Simulation summary

r2SCAN run on Na2CdThS4 (P2/m) finished: mean atoms-in-molecules (AIM) basin volume for Na = 9.4 Å³, mean atoms-in-molecules (AIM) basin volume for Cd = 17.4 Å³, mean atoms-in-molecules (AIM) basin volume for Th = 20.5 Å³, mean atoms-in-molecules (AIM) basin volume for S = 32.2 Å³
r2SCAN run on MoNi4Ru intermetallic (Cmcm) finished: mean atoms-in-molecules (AIM) basin volume for Mo = 12.8 Å³, mean atoms-in-molecules (AIM) basin volume for Ni = 10.8 Å³, mean atoms-in-molecules (AIM) basin volume for Ru = 14.3 Å³
r2SCAN run on nickel vanadium sulfide (Ni3VS4) (P-43m) finished: mean atoms-in-molecules (AIM) basin volume for Ni = 12.8 Å³, mean atoms-in-molecules (AIM) basin volume for V = 8.9 Å³, mean atoms-in-molecules (AIM) basin volume for S = 24.1 Å³
r2SCAN run on Sm3Co2Ge4 (C2/m) finished: mean atoms-in-molecules (AIM) basin volume for Sm = 18.9 Å³, mean atoms-in-molecules (AIM) basin volume for Co = 14.8 Å³, mean atoms-in-molecules (AIM) basin volume for Ge = 22.7 Å³